Calculated properties

Co5O8 (space group C2, #5); r2SCAN+U; shear modulus: 73.4 GPa; Young's modulus: 192 GPa; Poisson ratio: 0.31; density: 5.46 g/cm³; hydrostatic bulk modulus: 167 GPa; universal anisotropy index: 0.30
Ba3Pb2(BO3)3Cl (space group C222_1, #20); DFT (r2SCAN); gap slope with pressure: -29.6 meV/GPa; calculated gap slope with log volume: 1.60 eV; calculated least direct gap slope with log volume: 1.60 eV; hydrostatic bulk modulus: 54.0 GPa
NH4AgMoSe4 (space group P1); r2SCAN+rVV10; hole mass (at 8° from [110]): 0.52 m_e; hole mass (at 3° from [1−10]): 2.1 m_e; hole mass (at 6° from the normal to the ab plane): 3.1 m_e
SmTiGe (space group I4/mmm, #139); DFT (r2SCAN) (remark: 4f levels left out); calculated band gap: 0.0 eV
Sc3RuPt2 (space group P4/mmm, #123); DFT (r2SCAN); permittivity at 633 nm (ε1): -7.0; permittivity at 633 nm (ε2): 12
Ag3PuI2Cl6 (space group C2/m); r2SCAN+U; site moments (Pu): 3.95 μB; site moments (I): -0.13 μB
Rb2In4O7 (space group P-31m, #162); r2SCAN shifted to the HSE06 gap; onset of direct absorption at 1 per μm: 3.33 eV; calculated onset above band gap: 0.31 eV; onset of direct absorption at 10 per μm: 3.84 eV; direct absorption at 589 nm: 0.00 per μm; efficiency of an ideal solar cell 0.5 μm thick by direct absorption: 2.1 %
CaY2Cu6 (space group P6/mmm, #191); DFT (r2SCAN); nearest neighbours (Cu–Cu): 2.40 Å; nearest neighbours (Y–Cu): 3.03 Å; nearest neighbours (Ca–Cu): 3.04 Å
V2RuGe (space group Ama2, #40); DFT (r2SCAN); quadrupole coupling size (Ge): 10.3 MHz; highest NQR line (Ge): 1.67 MHz
Ba2Au7Ga (space group P-4m2); DFT (r2SCAN); interband ε2 (3 eV): 7.5; interband ε2 (5 eV): 5.4
Ga2TeSeS (space group Cc); r2SCAN+rVV10; gap slope with pressure: 43.4 meV/GPa; calculated gap slope with log volume: -1.42 eV; calculated least direct gap slope with log volume: -1.42 eV; hydrostatic bulk modulus: 32.6 GPa
BaPtP (space group P2_1/c, #14); r2SCAN+rVV10; interband ε2 (3 eV): 8.8; interband ε2 (5 eV): 6.7
Fe3Rh12Pt (space group P4/mmm, #123); DFT (r2SCAN); states at Fermi level with spin-orbit coupling: 1.00 per eV per atom; cohesive energy with spin-orbit coupling: 5.21 eV/atom
CoIr (space group Pmmn, #59); DFT (r2SCAN); nearest neighbours (Co–Ir): 2.51 Å
C6H17GeN3S3 (space group P-1, #2); r2SCAN+rVV10; elastic constant (C45): -0.6 GPa; elastic constant (C46): 3.5 GPa; elastic constant (C56): -4.0 GPa
Tl2BaTa2O7 (space group I4/mmm, #139); DFT (r2SCAN); mean Bader charge (Tl): 0.77 e; mean Bader charge (Ba): 1.58 e; mean Bader charge (Ta): 2.98 e; mean Bader charge (O): -1.30 e